First-principles data

compound  system  theory  remark  leading-edge position of the O K-edge XAS at σ_abs = 0.25 Mb [eV]  center of mass of the O K-edge XAS spectrum between 528 and 548 eV [eV]  location of the 1st of 3 maxima in the O K-edge absorption cross-section [eV]  energy position of oxygen K-edge XANES peak 2 of 3 [eV]  photon energy at the 3rd of 3 O K-edge absorption maxima [eV]
amorphous InGaZnO4 quenched at 3 K/ps  O atom (neighbours Ga at 1.81 Å (which has 4 O), Ga at 1.84 Å (4 O), Zn at 1.92 Å (4 O)), defect-free, quenched sample 4, 1 eV broadening, energy scale calibrated to ZnO's measured peak  LAK with a full core hole on r2SCAN geometries  such values missed their lab check; a learned potential made the glass  532.82  538.88  536.0  539.0  543.1